DFT results

[PET-OMat-S (machine-learned potential)] Ta₃Mo₂WB₆ in C2: enthalpy of formation = -0.65 eV atom⁻¹